DFT results

bare W(110), reaction Hf(NO3)4 → HfN4O12* (with its ring open) at a full inhibitor layer of butanethiol (bound by BuSH → C4H9* + S* + ½ H2; 2.7 per nm²), less one molecule per cell,, 1.48 nm² cell, gas at 10 Pa by transition-state theory on rev-vdW-DF2//r²SCAN+rVV10 (remark: not checked against measurements; a higher saddle may lie on the way; an upper limit; with estimated vibrations) => log10 of the net rate per site in s⁻¹, ignoring competing reactions (150 °C) 4.1, log10 of the net rate per site in s⁻¹, ignoring competing reactions (250 °C) 4.0, log10 of the net rate per site in s⁻¹, ignoring competing reactions (350 °C) 4.0
amorphous SiO2 with 4.1 OH per nm², reaction [CHO2]* + MoO2Cl2 → Cl* + [CHO2]MoO2Cl at a full inhibitor layer of HCOOH (bound by HCOOH + OH* → CHO2* + H2O; 4.1 per nm²), 1.45 nm² cell, gas at 10 Pa by transition-state theory on optB88-vdW//r²SCAN+rVV10 (remark: not checked against measurements; an unconfirmed saddle; one patch of a glass that a learned potential made; the slab has a lower form; with estimated vibrations) => log10 of the net rate per site in s⁻¹, ignoring competing reactions (250 °C) -9.5, log10 of the net rate per site in s⁻¹, ignoring competing reactions (400 °C) -7.5, log10 of the net rate per site in s⁻¹, ignoring competing reactions (550 °C) -6.1
amorphous TiO2 with 4.1 OH per nm², reaction O-H* + Hf(NO3)4 → O-Hf(NO3)3* + HNO3, 1.46 nm² cell, gas at 10 Pa by transition-state theory on rev-vdW-DF2//r²SCAN+rVV10 (remark: this method missed its lab check on sticking probabilities; one patch of a glass that a learned potential made) => log10 of the net rate per site in s⁻¹, ignoring competing reactions (150 °C) 3.4, log10 of the net rate per site in s⁻¹, ignoring competing reactions (250 °C) 3.1, log10 of the net rate per site in s⁻¹, ignoring competing reactions (350 °C) 2.4, log10 of the net rate per site in s⁻¹, ignoring competing reactions (450 °C) 1.7
clean (110) facet of Mo, reaction MoO2Cl2 → MoO2Cl* + Cl* at a full inhibitor layer of 3-hexyne (bound by hexyne → C6H9* + ½ H2; 3.3 per nm²), 1.54 nm² surface unit cell, gas-phase pressure of 10 Pa by transition-state theory on r²SCAN+rVV10 (remark: not checked against measurements; from a constrained structure, not a true saddle; the adsorbed precursor is ionized, so this holds only at about one per cell; the top may be a constrained point on the way into the layer; with estimated vibrations) => log10 of the net rate per site in s⁻¹, ignoring competing reactions (250 °C) 1.0, log10 of the net rate per site in s⁻¹, ignoring competing reactions (400 °C) 0.6, log10 of the net rate per site in s⁻¹, ignoring competing reactions (550 °C) 0.4
OH-terminated a-WO3 (4.1 OH/nm²) as a model for tungsten native oxide, reaction O-H* + MoO2Cl2 → O-MoO2Cl* + HCl at a full inhibitor layer of butanethiol (bound by BuSH + OH* → C4H9S* + H2O; 4.1 per nm²), less one molecule per cell,, 1.46 nm² surface unit cell, gas-phase pressure of 10 Pa by transition-state theory on r²SCAN+rVV10 (remark: not checked against measurements; one patch of a glass that a learned potential made; with estimated vibrations) => log10 of the net rate per site in s⁻¹, ignoring competing reactions (250 °C) -3.8, log10 of the net rate per site in s⁻¹, ignoring competing reactions (400 °C) -3.2, log10 of the net rate per site in s⁻¹, ignoring competing reactions (550 °C) -2.7
a-Al2O3 with a surface OH coverage of 7.2 per nm², reaction O-H* + AlMe3 → O-AlMe2* + CH4 (AlMe3 = trimethylaluminium) at a full inhibitor layer of acetic acid (bound by AcOH + OH* → C2H3O2* + H2O; 5.4 per nm²), less one molecule per cell,, 1.11 nm² surface unit cell, gas-phase pressure of 10 Pa by transition-state theory on optB88-vdW//r²SCAN+rVV10 (remark: not checked against measurements; an unconfirmed saddle; one patch of a glass that a learned potential made; the reference layer relaxed to a lower form; the slab has a lower form; with estimated vibrations) => log10 of the net rate per site in s⁻¹, ignoring competing reactions (150 °C) 1.3, log10 of the net rate per site in s⁻¹, ignoring competing reactions (250 °C) 2.8, log10 of the net rate per site in s⁻¹, ignoring competing reactions (350 °C) 2.1
clean (0001) facet of Ru, reaction RuO4 → RuO3* + O* at a full inhibitor layer of methanesulfonic acid (bound by MeSO3H → CH3SO3* + ½ H2; 5.7 per nm²), 1.57 nm² surface unit cell, gas-phase pressure of 10 Pa by transition-state theory on optB88-vdW//r²SCAN+rVV10 (remark: not checked against measurements; each molecule is taken to wait as the bound ion; from a constrained structure, not a true saddle; includes a rearrangement of the surface; the adsorbed precursor is ionized, so this holds only at about one per cell; the inhibitors move aside, over an unknown barrier; the top may be a constrained point on the way into the layer; with estimated vibrations) => log10 of the net rate per site in s⁻¹, ignoring competing reactions (150 °C) -19.2, log10 of the net rate per site in s⁻¹, ignoring competing reactions (250 °C) -13.2, log10 of the net rate per site in s⁻¹, ignoring competing reactions (350 °C) -9.2
amorphous Si3N4 with surface densities of 4.3 NH2 and 4.3 NH per nm², reaction N-H* + Hf(NO3)4 → N-Hf(NO3)3* + HNO3, 1.16 nm² surface unit cell, gas-phase pressure of 10 Pa by transition-state theory on HSE06-D3(BJ)//r²SCAN+rVV10 (remark: r2SCAN+rVV10 missed its lab check on sticking probabilities; crowded by its periodic images; its edge-sharing tetrahedra may be unusually reactive; one patch of a glass that a learned potential made; the slab has a lower form) => log10 of the net rate per site in s⁻¹, ignoring competing reactions (150 °C) 0.2, log10 of the net rate per site in s⁻¹, ignoring competing reactions (250 °C) 2.5, log10 of the net rate per site in s⁻¹, ignoring competing reactions (350 °C) 2.4, log10 of the net rate per site in s⁻¹, ignoring competing reactions (450 °C) 1.6
bare TiN(100), reaction [C5H7O2]* + MoCp2H2 → H* + [C5H7O2]MoH(C5H5)2* (MoCp2H2 = bis(cyclopentadienyl)dihydridomolybdenum) at a full inhibitor layer of acetylacetone (enol) (bound by Hacac → C5H7O2* + ½ H2; 3.4 per nm²), less one molecule per cell,, 1.78 nm² cell, gas at 10 Pa by transition-state theory on optB88-vdW//r²SCAN+rVV10 (remark: not checked against measurements; a spectator ligand has slipped on or left its metal; from a constrained structure, not a true saddle; the constraint may raise the top; the product can fall back, so it assumes a further step that takes 1 s; with estimated vibrations) => log10 of the net rate per site in s⁻¹, ignoring competing reactions (150 °C) -39.9, log10 of the net rate per site in s⁻¹, ignoring competing reactions (250 °C) -34.9, log10 of the net rate per site in s⁻¹, ignoring competing reactions (350 °C) -31.5
a-InGaZnO4 with a surface OH coverage of 6.9 per nm², reaction O-H* + Ru(tmm)(CO)3 → O-Ru(CO)3(tmm·H)* (Ru(tmm)(CO)3 = tricarbonyl(trimethylenemethane)ruthenium) at a full inhibitor layer of butanethiol (bound by BuSH + OH* → C4H9S* + H2O; 5.2 per nm²), 1.16 nm² surface unit cell, gas-phase pressure of 10 Pa by transition-state theory on HSE06-D3(BJ)//r²SCAN+rVV10 (remark: not checked against measurements; from a constrained structure, not a true saddle; one patch of a glass that a learned potential made; the final products' energy is unknown; the slab has a lower form; with estimated vibrations) => log10 of the net rate per site in s⁻¹, ignoring competing reactions (150 °C) -57.7, log10 of the net rate per site in s⁻¹, ignoring competing reactions (250 °C) -46.8, log10 of the net rate per site in s⁻¹, ignoring competing reactions (350 °C) -39.4
hydroxylated hexagonal La2O3(0001) (10.0 OH/nm²), reaction SiMe3(NMe2) → SiMe3* + NMe2* (with further changes of bonds; SiMe3(NMe2) = (dimethylamino)trimethylsilane), 1.20 nm² surface unit cell, gas-phase pressure of 10 Pa by transition-state theory on ωB97M-V//r²SCAN+rVV10 (remark: r2SCAN+rVV10 missed its lab check on sticking probabilities; other bonds change too; the slab has a lower form; the surface has many forms, and lower ones may exist; with estimated vibrations) => log10 of the net rate per site in s⁻¹, ignoring competing reactions (150 °C) -7.8, log10 of the net rate per site in s⁻¹, ignoring competing reactions (250 °C) -6.9, log10 of the net rate per site in s⁻¹, ignoring competing reactions (350 °C) -6.3, log10 of the net rate per site in s⁻¹, ignoring competing reactions (450 °C) -5.9
hydroxylated m-ZrO2(-111), bridging OH coverage 4.5 nm⁻², reaction O-H* + MoO2Cl2 → O-MoO2Cl* + HCl, 1.33 nm² surface unit cell, gas-phase pressure of 10 Pa by transition-state theory on HSE06-D3(BJ)//r²SCAN+rVV10 (remark: r2SCAN+rVV10 missed its lab check on sticking probabilities; a higher saddle may lie on the way; includes a rearrangement of the surface; the saddle covers only part of the step) => log10 of the net rate per site in s⁻¹, ignoring competing reactions (150 °C) 4.2, log10 of the net rate per site in s⁻¹, ignoring competing reactions (250 °C) 4.2, log10 of the net rate per site in s⁻¹, ignoring competing reactions (350 °C) 4.2, log10 of the net rate per site in s⁻¹, ignoring competing reactions (450 °C) 4.1